Calculated properties

substitutional carbon on the silicon site in the vicinity of the polar-face 4H-SiC/SiO2 interface, 0.9 Å into the amorphous SiO2 from interface 2, the C face, (000-1), of 4H-SiC against SiO2, at a site bonded to 1 C + 3 O | TASK (remark: one site in one model; shallow levels aren't counted) | stable charge across the gap of 4H-SiC: 0.00 e